DFT results

Formula, Case, Functional, Remark, Result
In-Zn-O in the amorphous phase (In:Zn at. ratio 1:1), "O atom (neighbours Zn at 1.95 Å (which has 4 O), In at 2.07 Å (5 O), In at 2.13 Å (5 O); 3.56 Å from the defect) at an O vacancy (charge 0; the missing O was bonded to 1 In and 3 Zn; nearest metals In at 1.5 Å, Zn at 1.9 Å, Zn at 2.2 Å, Zn at 2.9 Å and Zn at 3.3 Å)", r²SCAN, such values missed their lab check; a learned potential made the glass, ¹⁷O quadrupolar coupling constant C_Q 5.20 MHz; EFG tensor asymmetry 0.63
amorphous In-Ga-Zn-O (In:Ga:Zn = 2:3:1), "O atom (bonded to 1 Ga and 2 Zn; to 1 In, 1 Ga and 2 Zn without the defect; 3.07 Å from the defect) at an O vacancy (charge +2; the missing O was bonded to 2 In and 2 Zn; nearest metals In at 1.8 Å, Zn at 2.0 Å, Zn at 2.3 Å, In at 3.0 Å and Ga at 3.3 Å)", r²SCAN, such values missed their lab check; a learned potential made the glass, ¹⁷O quadrupolar coupling constant C_Q 3.71 MHz; EFG tensor asymmetry 0.58
amorphous In-Ga-Zn-O (In:Ga:Zn = 3:2:1), "O atom (bonded to 3 In at 2.03 to 2.12 Å), pristine, quenched model 6", LAK on r2SCAN geometries, "such values missed their lab check; a learned potential made the glass; the sign means little, as η is near 1", ¹⁷O quadrupolar coupling constant C_Q -4.48 MHz
Ga-Zn-O in the amorphous phase (Ga:Zn at. ratio 2:1), "O atom (bonded to 2 Ga and 1 Zn; 3.22 Å from the defect) at interstitial H (charge -1; as a hydroxyl; nearest metals Ga at 2.5 Å, Zn at 2.5 Å, Ga at 2.5 Å, Ga at 2.7 Å and Ga at 2.8 Å)", HSE06 on r2SCAN geometries, such values missed their lab check; a learned potential made the glass; metals trap two of the electrons, ¹⁷O quadrupolar coupling constant C_Q 5.64 MHz
In-Ga-O in the amorphous phase (In:Ga at. ratio 2:1), "O atom (bonded to 3 In and 1 Ga; 3.73 Å from the defect) at an O vacancy (charge +2; the missing O was bonded to 1 In and 2 Ga; nearest metals Ga at 2.1 Å, In at 2.2 Å, Ga at 2.6 Å, Ga at 2.8 Å and In at 3.6 Å)", HSE06 on r2SCAN geometries, such values missed their lab check; a learned potential made the glass; includes a lasting rearrangement of the glass, ¹⁷O quadrupolar coupling constant C_Q 2.29 MHz
amorphous In-Ga-Zn oxide (In:Ga:Zn = 3:1:1), "O atom (bonded to 2 In and 1 Zn; 3.02 Å from the defect) at an O vacancy with one H 3.9 Å away (charge -1; as H on metal; the missing O was bonded to 2 In and 1 Zn; the metals nearest to the vacant site are Ga at 1.1 Å, Zn at 1.8 Å, Zn at 2.0 Å, In at 3.3 Å and Zn at 3.4 Å)", LAK on r2SCAN geometries, "such values missed their lab check; a learned potential made the glass; it may ionize in a larger cell; metals trap two of the electrons, and in HSE06 such forms are almost never as stable as charge +1; the sign means little, as η is near 1", ¹⁷O quadrupolar coupling constant C_Q -4.53 MHz
amorphous In-Ga-Zn-O (In:Ga:Zn = 3:1:2), "O atom (bonded to 2 In and 2 Zn; 3.01 Å from the defect) at an O vacancy holding one H (charge +1; as H on metal; the missing O was bonded to 3 In and 1 Ga; nearest metals Ga at 1.9 Å, In at 2.2 Å, In at 2.3 Å, In at 2.7 Å and Zn at 3.0 Å)", r²SCAN, such values missed their lab check; a learned potential made the glass, ¹⁷O quadrupolar coupling constant C_Q 1.58 MHz; EFG tensor asymmetry 0.64
amorphous In-Ga-Zn-O (In:Ga:Zn = 2:1:3), "O atom (bonded to 2 In and 2 Zn; 3.49 Å from the defect) at interstitial H (charge -1; as a hydroxyl; nearest metals Zn at 2.4 Å, Ga at 2.4 Å, In at 2.6 Å, In at 2.8 Å and Zn at 3.0 Å)", LAK on r2SCAN geometries, "such values missed their lab check; a learned potential made the glass; metals trap two of the electrons, and in HSE06 such forms are almost never as stable as charge +1", ¹⁷O quadrupolar coupling constant C_Q 1.78 MHz